compound  system  theory  remark  ΔE_seg, most stable site, referenced to the like site in bulk CoSi2 (negative for binding) [eV]
W substituting for Si at the Σ9 (221)[1-10] symmetric tilt grain boundary in fluorite CoSi2  0.79 solute atoms per nm²  GGA-PBEsol  not checked against measurements  -1.06